Computed values

At the HSE06 + SOC level, hole-type charge carriers in anti-Ruddlesden-Popper Sr₄Sb₂O shows a Seebeck coefficient (1e+18 cm⁻³ doping, 600 K) of 544 uV/K, a Seebeck coefficient (1e+19 cm⁻³ doping, 600 K) of 349 uV/K, a Seebeck coefficient (1e+20 cm⁻³ doping, 600 K) of 169 uV/K and a Seebeck coefficient (1e+21 cm⁻³ doping, 600 K) of 43 uV/K.
According to r²SCAN and HSE06, BaCe₂ZnS₅ (I4/mcm) has a highest longitudinal-optic (LO) polar mode frequency of 392 cm-1.